Computed values

Crystal, Space group, Theory, Mean atomic volume [Å3/atom]
AuPbBi, F-43m, DFT (PBEsol), 27.8